| Formula | Space group | Case | Method | Remark | Result |
|---|---|---|---|---|---|
| YGaAl2N4 | P-42m | +1% uniaxial strain along [001], other dimensions held | DFT (PBEsol) | - | hole eff. mass (directional harmonic avg.) 1.553 m_e; strain energy 0.786 meV per atom; σ_uniaxial (tensile > 0) 2.209 GPa |
| Na2Be3S4 | #187 | - | PBE+D3 | doubtful | hole eff. mass (directional harmonic avg.) 0.741 m_e |
| AlB3N4 | Imm2 | - | r²SCAN+D3(BJ) | doubtful | hole eff. mass (directional harmonic avg.) 1.136 m_e |
| Ta2NbPO10 | Pmm2 | - | DFT (PBEsol) | doubtful | hole eff. mass (directional harmonic avg.) 2.435 m_e |
| ordered SrZr0.5Ti0.5O3 | #127 | - | PW91 | doubtful | hole eff. mass (directional harmonic avg.) 1.732 m_e |
| antifluorite K2O | - | - | DFT (PBE) | doubtful | hole eff. mass (directional harmonic avg.) 4.298 m_e |
| PbF2 | Fm-3m | +2.4% biaxial strain in the (001) plane | DFT (PBE) | - | hole eff. mass (directional harmonic avg.) 3.943 m_e; strain energy 6.499 meV per atom; mean biaxial stress (tension positive) 2.491 GPa |
| Ge3SiO8 | P2/m | +1.6% biaxial strain in the (010) plane | PW91 | - | hole eff. mass (directional harmonic avg.) 1.359 m_e |
| FeGa3 | #136 | -1.2% (001) biaxial strain | LAK | - | hole eff. mass (directional harmonic avg.) 2.079 m_e |
| AgNO2 | Imm2 | +2.4% uniaxial strain along [100], other dimensions held | rVV10 | - | hole eff. mass (directional harmonic avg.) 1.765 m_e; strain energy 0.677 meV per atom; σ_uniaxial (tensile > 0) 0.633 GPa |
| Ag2TeO3 | #12 | -2% axial strain in the [100] direction | DFT (PBE) | doubtful | hole eff. mass (directional harmonic avg.) 1.259 m_e |
| Al3Nb3N8 | #6 | - | rev-vdW-DF2 | - | hole eff. mass (directional harmonic avg.) 1.267 m_e |
| La2Ti2O7 | Cmc21 | +3.6% shear strain between [010] and [100] | DFT (PBE) | doubtful | hole eff. mass (directional harmonic avg.) 4.391 m_e |
| cubic RbCdF3 | #221 | - | TPSS | doubtful | hole eff. mass (directional harmonic avg.) 1.037 m_e |
| cubic ZrO2 | - | - | r2SCAN meta-GGA | - | hole eff. mass (directional harmonic avg.) 0.707 m_e |
| GaAl2P3 | #9 | - | DFT-LDA | - | hole eff. mass (directional harmonic avg.) 0.288 m_e |
| CaZn3O4 | #121 | +1% uniaxial deformation along [100], cell otherwise fixed | r2SCAN meta-GGA | - | hole eff. mass (directional harmonic avg.) 1.143 m_e |
| ScAl4BN6 | #156 | - | DFT (PBE) | - | hole eff. mass (directional harmonic avg.) 0.923 m_e |
| ordered WS0.5Se1.5 | - | freestanding sheet, uniaxially strained in-plane by +1.6%, normal to a shortest lattice vector, remaining dimensions unchanged | GFN1-xTB (tight binding) | - | hole eff. mass (directional harmonic avg.) 0.773 m_e; strain energy 2.608 meV per atom; σ2D (uniaxial, tensile positive) 1.669 N/m |
| Ca2ScTaO6 | #123 | - | rev-vdW-DF2 | doubtful | hole eff. mass (directional harmonic avg.) 0.745 m_e |
| ordered ZnIn0.5Al1.5O4 | #8 | +2% uniaxial deformation along [100], cell otherwise fixed | PBEsol+D3(BJ) | doubtful | hole eff. mass (directional harmonic avg.) 2.142 m_e |
| Ba2ZrTiO6 | P4/mmm | +3% biaxial strain in the (100) plane, other dimensions held | DFT (PBE) | doubtful | hole eff. mass (directional harmonic avg.) 1.345 m_e; strain energy 26.47 meV per atom |
| GaAlN2 | P3m1 | on the lattice of InAlN2 | DFT (PBE) | - | hole eff. mass (directional harmonic avg.) 0.487 m_e |
| Zn3Al2SnO8 | #8 | - | r2SCAN meta-GGA | doubtful | hole eff. mass (directional harmonic avg.) 2.009 m_e |